Calculated properties

According to RPBE//r²SCAN+rVV10, the etch step *TiF + HCl(g) → *TiF-Cl + H (on 1 O), where Cl is shared with Ti (HCl splitting its H-Cl bond) on fluorinated anatase TiO2(101), with 5.2 terminal F and 5.2 bridging F per nm² (at a site with one Ti that starts bonded to O at 1.86, O at 1.93, O at 1.93, O at 1.96, O at 2.00 and F at 1.98 Å, 1.16 nm² cell) (remark: not checked against measurements) has an initial-state adsorption energy Ead (negative for binding) of 0.08 eV and a reaction energy ΔEr (product relative to isolated reactants) of 2.05 eV. According to HSE06-D3(BJ)//r²SCAN+rVV10 with a CCSD(T) cluster correction, the reaction O-InEt2* + NH3 → O-InEt(NH2)* + C2H6 (co-reactant's ligand exchange; following O-H* + InEt3 → O-InEt2* + C2H6; the grafted In is bonded to one O and one OH of the surface) on α-cristobalite SiO2(101) with 4.9 single silanols per nm² (1.63 nm² cell) (remark: not checked against measurements; includes a rearrangement of the surface) has a reactant Ead (negative for exothermic adsorption) of -0.82 eV.